According to r²SCAN, the TiWCr$_2$N$_2$(110) surface (P4mm) (6.2 Å thick) has an E$_{surf}$ of 2.2 J/m². According to rVV10, a neutral Cl vacancy (VCl) (site 2 of 2) in technetium(III) chloride (TcCl$_3$) (C2/m) (32-atom supercell) has a near-Fermi-level density of states (DOS, window half-width ≈ 0.4 eV) of 0.776 states/eV per atom. According to r²SCAN, PdCo$_2$AuIn$_6$ (Pm) has a reflectivity R(λ = 589 nm) of 56.05 %, a real refractive index (589 nm) of 3.833, an extinction coefficient κ (λ = 589 nm) of 3.395, a real refractive index (193 nm) of 1.021 and an extinction coefficient κ (λ = 193 nm) of 2.047. At the GGA-PBEsol level, a neutral Cu vacancy (VCu) in Cu$_2$CdSnS$_3$Se (Cm) (pure-element reservoirs, 32-atom supercell) shows an E$_{form}$ of 0.7 eV. At the GW (G0W0@r2SCAN) level, a two-dimensional structure of WMoS$_2$Te$_2$ (P2/m) (2 monolayers) shows a computed minimum direct band gap of 1.902 eV. At the r2SCAN+D3(BJ) level, Se-site P (PSe) (site 1 of 3) in Nb$_2$Mo$_2$S$_5$Se$_3$ (P1) (1 out of 6) shows a lattice parameter along the a axis of 3.297 Å, a cell parameter along the b axis of 5.724 Å, a c lattice constant of 12.82 Å, an average distance from the impurity site to the 3 nearest atoms of 2.413 Å and a ΔV/V (per-atom volumes) of -1.144 %. According to HSE, Sn-site Li (LiSn) in dicadmium stannate (Cd$_2$SnO$_4$) (Pbam) (1 out of 4) has a computed maximum gap around the Fermi energy of 0.812 eV, a computed energy of the lowest unoccupied state relative to the highest occupied state of 0.000 eV, a total magnetization of the cell of 3 μ_B and a largest atomic spin magnetic moment of 0.541 μ_B. According to vdW-DF, the monoclinic iron(III) arsenate(001) surface (11.0 Å thick) (remark: not the ground state) has an electron affinity of 5.9 eV.